First-principles data

r2SCAN+rVV10 run on single W adatom on the W(211) surface (remark: this method missed its lab check on metal adatoms; the program warned about an electronic state; the slab's magnetism may be an artefact) finished: E_b of the adatom relative to the free atom (negative = bound) = -7.295 eV
PBEsol run on a single Cu adatom on Ru(0001) with Sb in a quarter of its top layer (remark: the same calculation in r2SCAN+rVV10 missed its lab check on metal adatoms; the added element's arrangement is assumed) finished: E_b of the adatom relative to the free atom (negative = bound) = -3.256 eV
RPBE run on one adsorbed B atom on an Cu(111) substrate (remark: not checked against measurements) finished: E_b of the adatom relative to the free atom (negative = bound) = -3.822 eV
r2SCAN+rVV10 run on single Cu adatom on Ta(110) with 0.25 ML Ir substituted into the top layer (remark: this method missed its lab check on metal adatoms; the added element's arrangement is assumed) finished: E_b of the adatom relative to the free atom (negative = bound) = -3.925 eV
r2SCAN+rVV10 run on a single Ag adatom on monolayer WSe2 (remark: this method missed its lab check on metal adatoms) finished: E_b of the adatom relative to the free atom (negative = bound) = -0.708 eV
RPBE run on single adsorbed ruthenium atom on (111)-oriented rhodium strained 1.5% in biaxial tension (remark: the same calculation in r2SCAN+rVV10 missed its lab check on metal adatoms; functionals disagree on its spin) finished: E_b of the adatom relative to the free atom (negative = bound) = -4.074 eV
r2SCAN+rVV10 run on isolated Co adatom on a monolayer of Cu grown pseudomorphically on Co(0001) (remark: this method missed its lab check on metal adatoms; the added element's arrangement is assumed) finished: E_b of the adatom relative to the free atom (negative = bound) = -3.273 eV
PBEsol run on a single Rh adatom on Mo(110) (remark: the same calculation in r2SCAN+rVV10 missed its lab check on metal adatoms) finished: E_b of the adatom relative to the free atom (negative = bound) = -6.810 eV
r2SCAN+rVV10 run on isolated Cu adatom on clean m-HfO2(-111) (remark: this method missed its lab check on metal adatoms) finished: E_b of the adatom relative to the free atom (negative = bound) = -1.669 eV
PBEsol run on a single W adatom on graphene (remark: the same calculation in r2SCAN+rVV10 missed its lab check on metal adatoms; functionals disagree on its spin) finished: E_b of the adatom relative to the free atom (negative = bound) = -1.029 eV
PBEsol run on a single Ru adatom on Pd(100) (remark: the same calculation in r2SCAN+rVV10 missed its lab check on metal adatoms) finished: E_b of the adatom relative to the free atom (negative = bound) = -5.563 eV
r2SCAN+rVV10 run on single Mo adatom on one pseudomorphic layer of Ru grown on Ir(111) (remark: this method missed its lab check on metal adatoms; the program warned about an electronic state; the added element's arrangement is assumed) finished: E_b of the adatom relative to the free atom (negative = bound) = -5.603 eV
RPBE run on one adsorbed Co atom on an Pt(111) substrate (remark: the same calculation in r2SCAN+rVV10 missed its lab check on metal adatoms) finished: E_b of the adatom relative to the free atom (negative = bound) = -3.414 eV
HSE06+D3(BJ)//r2SCAN+rVV10 run on one Ag atom adsorbed on Si(111) with each topmost Si atom capped by a single H (remark: the same calculation in r2SCAN+rVV10 missed its lab check on metal adatoms; the program warned about an electronic state) finished: E_b of the adatom relative to the free atom (negative = bound) = -0.520 eV
r2SCAN+rVV10 run on single Co adatom on bare α-quartz SiO2(0001), closed by siloxane bridges (remark: this method missed its lab check on metal adatoms) finished: E_b of the adatom relative to the free atom (negative = bound) = -0.339 eV
rev-vdW-DF2 run on isolated S adatom on clean Ta-terminated θ-TaN(0001) (remark: not checked against measurements) finished: E_b of the adatom relative to the free atom (negative = bound) = -7.057 eV